Formula & Space group & Case & Functional & Energy relative to the P1 order with 50% unlike pairs [meV/atom] \\
\hline
InGa3Al2P2As4 & P1 & P1 order with 43% unlike pairs & GFN1-xTB (tight binding) & 5.017 \\